Calculated properties

Crystal, System, Functional, Result
"fluorinated α-Al2O3(0001), with 5.1 terminal F and 5.1 bridging F per nm²", "recoil ejection of Al from the surface, kick along the outward normal to the Al atom, which has 5 Al-O and 1 Al-F bonds to the surface and lies 3.24 Å below the highest atom, 1.37 nm² cell at 0 K, one trajectory after a recoil of 24.94 eV", r2SCAN molecular dynamics, aluminum height increase Δh at 78.66 fs 6.56 Å; aluminum height increase Δh at 87.36 fs 7.09 Å
(110)-oriented NiAl with 4.3 × 10¹⁴ chlorine atoms/cm² added to its bare surface, "recoil ejection of Al from the surface, kick along the outward normal to the Al atom, which has 6 Al-Ni, 4 Al-Al and 1 Al-Cl bonds to the surface and lies 1.92 Å below the highest atom, 0.92 nm² cell at 0 K, one trajectory after a recoil of 9.264 eV", r2SCAN molecular dynamics, aluminum height increase Δh at 6.7 fs 0.54 Å; aluminum height increase Δh at 13.94 fs 1.07 Å; aluminum height increase Δh at 22.16 fs 1.58 Å; aluminum height increase Δh at 30.9 fs 2.05 Å; aluminum height increase Δh at 40.14 fs 2.52 Å; aluminum height increase Δh at 51.67 fs 3.05 Å